NiAg6F12 (#148), (21-31) surface plane by DFT (r2SCAN) -> surface energy σ 0.36 J/m2
Ni7Pd3 (C2/m), (510) surface by DFT (r2SCAN) -> surface energy σ 1.73 J/m2
Sn4RuMg (#140), (001) surface plane by r2SCAN+rVV10 -> surface energy σ 0.95 J/m2
SrH4P2O6 (#2), (10-1) surface plane by r2SCAN+rVV10 -> surface energy σ 0.37 J/m2
cryolite-type CrNa3F6, (011) surface plane by r2SCAN+U -> surface energy σ 0.56 J/m2
ordered In0.5Ga0.5N (#122), (110) surface plane by DFT (r2SCAN) -> surface energy σ 1.72 J/m2
RhNi2Y6 (#71), (110) surface plane, no spin by DFT (r2SCAN) -> surface energy σ 1.18 J/m2
Ba2CaO3 (Fddd), (010) surface by DFT (r2SCAN) -> surface energy σ 0.43 J/m2
ZnCa2Ge3 (#70), (112) surface plane by DFT (r2SCAN) -> surface energy σ 0.65 J/m2
anilite (Cu7S4), (112) surface plane by r2SCAN+rVV10 -> surface energy σ 0.62 J/m2
RbH3P2O6 (P-1), (11-1) surface by r2SCAN+rVV10 -> surface energy σ 0.29 J/m2
DyRb3O3 (#12), (110) surface plane by r2SCAN+rVV10 -> surface energy σ 0.44 J/m2
IrMnO4 (#109), (301) surface plane by DFT (r2SCAN) (remark: may be polar) -> surface energy σ 1.74 J/m2
CuCdP (F-43m), (210) surface by DFT (r2SCAN) (remark: perhaps lowered by a distortion) -> surface energy σ 0.38 J/m2
VCa6O8 (#225), (311) surface plane by DFT (r2SCAN) (remark: may be polar) -> surface energy σ 1.29 J/m2
NiTi2 (#139), (213) surface plane, no spin by DFT (r2SCAN) -> surface energy σ 2.31 J/m2
chalcopyrite SnMgP2, (103) surface plane by DFT (r2SCAN) -> surface energy σ 0.86 J/m2
Ca2IrIn8 (P4/mmm), (001) surface by DFT (r2SCAN) -> surface energy σ 0.65 J/m2
AcSb (#225), (100) surface plane by r2SCAN+rVV10 -> surface energy σ 0.64 J/m2
As2TeSe2 (C2/m), (201) surface by r2SCAN+rVV10 -> surface energy σ 0.21 J/m2
InHo4S2 (#63), (130) surface plane by r2SCAN+rVV10 -> surface energy σ 1.08 J/m2
V5Ti (#12), (010) surface plane by DFT-PBEsol -> surface energy σ 2.49 J/m2
Mn3P (#82), (110) surface plane by DFT (r2SCAN) -> surface energy σ 1.12 J/m2
In2GeSe (I-42d), (001) surface by r2SCAN+rVV10 -> surface energy σ 0.75 J/m2
CaLiGe2 (#62), (001) surface plane by DFT (r2SCAN) -> surface energy σ 0.72 J/m2
Cu2SiTe3 (Cc), (001) surface by r2SCAN+rVV10 (remark: may be polar) -> surface energy σ 0.52 J/m2
Mn23Th6 (#225), (110) surface plane by DFT (r2SCAN) -> surface energy σ 1.59 J/m2
AlV2C MAX phase (#194), (10-10) surface plane by DFT (r2SCAN) -> surface energy σ 2.31 J/m2
Ga3Nb2Hf3 (#193), (11-21) surface plane by DFT (r2SCAN) -> surface energy σ 2.32 J/m2
Mn2Al5 (P63/mmc), (20-21) surface by DFT (r2SCAN) -> surface energy σ 1.58 J/m2
Zr2S (Pnnm), (010) surface by DFT (r2SCAN) -> surface energy σ 1.49 J/m2
Cd2Si2As3P (#5), (30-1) surface plane by DFT (r2SCAN) -> surface energy σ 0.69 J/m2